Simulation summary

- Mg interstitial in a-Si4O5N2, energetically preferred site of each cell, arithmetic mean over cells: DD-PBE0 on r2SCAN geometries (remark: not checked against measurements; a learned potential made the glass; this method may prefer other sites) (0/2+) level relative to the valence band maximum 3.71 eV
- hydrogen-terminated silicon (111) with one hydrogen atom on each outermost silicon atom, C atom (in CH3; bonded to 3 H, and to Si of the surface) of reacted CH2 (turned into CH3 (with H from the slab, on Si)), 0.87 nm⁻² coverage: r2SCAN+rVV10 (remark: other products may be lower) carbon–hydrogen bond length 1.09 Å, C–Si bond length to the surface 1.89 Å, z coordinate relative to the highest non-hydrogen atom of the slab without adsorbate 1.9 Å
- gaseous TeMe(OtBu)⁺, doublet, cation of: (tert-butoxo)(methyl)tellurium: ωB97X-D3(BJ) ZPE correction 4.437 eV
- interstitial O atom in the vicinity of the a-HfO2/a-InGaZnO4 interface, 0.0 Å into amorphous HfO2 from interface 1, bonded to 2 O at charge +2 and to 1 Ga + 1 Hf + 1 Zn at charge -2: HSE06 (remark: one site in one model; includes a wider rearrangement of the stack; the defect moves or rebonds away from this site; this method missed its lab check; includes rebonding) energy of the vertical +1 → 0 charge transition level measured from the valence band edge of amorphous InGaZnO4 3.36 eV, ionic relaxation energy in charge state 0 after a vertical transition from charge state +1 2.25 eV, ΔQ (+1/0) 19.6 amu^½ Å